Simulation summary

[r2SCAN+rVV10] amorphous hydrogenated silicon nitride (SiN:H) with 20 atomic percent hydrogen (simulation cell Si44N62H26), reaction Si-H + HF → Si-F + H2 of one molecule with one Si-H bond, at one 1.49 Å bond picked as typical, with the attacked Si bonded to 1 H and 3 N, and the leaving H to 1 Si, at the transition state (remark: the glass is a bond-switching model): imaginary-mode wavenumber with the rest of the host held rigid = 762 cm-1, Si(attacked)–H(leaving) distance = 1.78 Å, Si(attacked)–F(molecule) distance = 2.08 Å, interatomic distance between the reacting molecule's F and the migrating H = 1.31 Å, leaving-H to transferred-H distance = 0.89 Å
[harmonic transition-state theory on RPBE//rev-vdW-DF2] the reaction SiCl2I* → SiCl2* + I* on Si/Ti-terminated C54-TiSi2(131) (axes a < b < c): log10 kf(200 °C) in s⁻¹ = 7.6, log10 kf(300 °C) in s⁻¹ = 8.4, log10 kf(400 °C) in s⁻¹ = 9.1, base-10 logarithm of the per-site reverse rate constant in s⁻¹ at 300 °C and unit coverages = 0.3
[PBE0-D3(BJ)/SMD//B3LYP-D4] reaction HF + Ga(OH)2(PH2)(H2O) → PH3 + GaF(OH)2(H2O) in aqueous solution, undissociated molecules at 1 mol/L in pure water, no explicit solvent (remark: checked against only a few measurements; the continuum hydrates HF too weakly): change in Gibbs energy on reaction at 25 °C = -49.2 kJ mol⁻¹
[harmonic transition-state theory on optB88-vdW//rev-vdW-DF2] elementary step Ir(CH2CHCH2)(CO)* + * → Ir(CO)* + CH2CHCH2* on Ir(211) (remark: the same calculation in rev-vdW-DF2 missed its lab check on barriers): log10 kf(200 °C) in s⁻¹ = 11.0, log10 kf(300 °C) in s⁻¹ = 11.3, log10 kf(400 °C) in s⁻¹ = 11.5, base-10 logarithm of the per-site reverse rate constant in s⁻¹ at 300 °C and unit coverages = 7.9
[RPBE] calcium vacancy on the Ca/Si-terminated (001) face of CaSi in the CrB structure, ideal cut (remark: the same calculation in r2SCAN missed its lab check on pure metals' adatoms; its lowest form is Si vacancy plus Si on Ca's site; may not be converged with the cell's size; this ideal face wouldn't be stable in equilibrium): total activation energy of diffusion (E_form + E_mig) in the [100] direction, stoichiometric crystal at 300 °C = 2.37 eV
[transition-state theory on rev-vdW-DF2//r2SCAN+rVV10] bare W(110) surface, HfCl4 adsorbed on a full inhibitor layer of pyrrole (bound by pyrrole → C4H4N* + ½ H2; 4.7 per nm²), less one molecule per cell,, 1.48 nm² cell (remark: not checked against measurements; with estimated vibrations): Arrhenius activation energy for molecular desorption (250 °C) = 1.16 eV, lg(k_des/s⁻¹), molecular desorption, T = 150 °C = 4.5, lg(k_des/s⁻¹), molecular desorption, T = 250 °C = 7.1, lg(k_des/s⁻¹), molecular desorption, T = 350 °C = 8.9
[rev-vdW-DF2 + harmonic transition-state theory] inward diffusion of C at the Si-terminated tetragonal WSi2(112) surface, 1.2 C atoms/nm², from its most stable site on the surface to that up to 2.15 Å deep (remark: not checked against measurements; a lower route may have been missed): rate constant at 200 °C expressed as log₁₀(k/s⁻¹) = 1.4, rate constant at 300 °C expressed as log₁₀(k/s⁻¹) = 3.5, rate constant at 400 °C expressed as log₁₀(k/s⁻¹) = 4.9
[DFT-HSE06] C (space group Fd-3m), substitutional Ru atom, in its lowest form at each charge: ΔV_rel (q = -1, EF = EV) = 12.6 Å3, relaxation volume of the defect with charge -1, electron chemical potential at the CBM = 11.8 Å3, gradient of formation energy against tensile biaxial strain, (001) plane, charge -1, p-type limit (EF at VBM) = -653 meV/%, minimum ∂E_form/∂ε over orientations, uniaxial tension along [110] with lateral relaxation, charge state -1, Fermi level at Ev = -351 meV/%, upper limit over orientations of the formation energy vs. tensile strain slope, uniaxial stress along [110], charge -1, Fermi energy at the valence band edge = -295 meV/%
[ωB97M-V//ωB97X-D3(BJ)] gaseous GeMe(NH2), name: amido(methyl)germanium (remark: not checked against measurements; more diffuse functions might bind the anion more; the ion is at best metastable): adiabatic electron affinity Eea = -0.09 eV, vertical detachment energy (VDE) of the anion = 0.17 eV
[LAK on r2SCAN geometries] amorphous Ga-Zn oxide (Ga:Zn = 2:1), O vacancy holding one H (charge 0; as H on metal; the missing O was bonded to 2 Ga and 1 Zn; nearest metals Ga at 1.7 Å, Ga at 2.1 Å, Zn at 2.2 Å, Ga at 3.1 Å and Ga at 3.3 Å) (remark: not checked against measurements; a learned potential made the glass; it may ionize in a larger cell; this form is never the stable one in HSE06): overall ESR hyperfine broadening from In, Ga and H nuclei (standard deviation σ) = 141.3 mT, standard deviation of the full EPR spectrum due to In, Ga and H hyperfine splittings excluding the largest-contributing nucleus = 3.0 mT, spin PR (fraction of the ~170-atom supercell) = 0.028
[r2SCAN+rVV10] (0001) face of beta-Si3N4 carrying 6.0 NH2 sites and 6.0 NH sites per nm², band of the N-C stretch of CH2 bonded to C and N (mixed with the N-C stretch of CH3 bonded to N; rock of CH3 bonded to C; 2 modes per cell) at the reacting site after the step N-H* + Hf(NEtMe)4 → N-Hf(NEtMe)3* + HNEtMe, 1.5 nm² cell (remark: such values missed their lab check in r2SCAN+rVV10; the product may have lower forms): intensity-weighted average harmonic wavenumber = 1155 cm-1
[HSE06 ΔSCF on r2SCAN+rVV10 geometries] α-cristobalite SiO2(101) surface with 4.9 single silanol groups per nm², Zr atom (in C6H20HfN3O3Zr; bonded to 3 O, and to 2 O of the surface) of the adsorbed product of the step Zr-O-H* + Hf(NMe2)4 → Zr-O-Hf(NMe2)3* + HNMe2 (earlier: ZrCl4 binds at O-H and loses Cl as HCl, then H2O replaces the grafted group's Cl with OH, releasing HCl (three times)), coverage 0.61 per nm² (remark: not checked against measurements; the product may have lower forms; less sure, as electrons probably drifted into a level that the hole pulls down; less sure for a transition metal in a compound): EB(Zr 3d5/2) − EB(Zr 3d5/2 of Zr bonded to 4 Cl in gas-phase ZrCl4) = -1.49 eV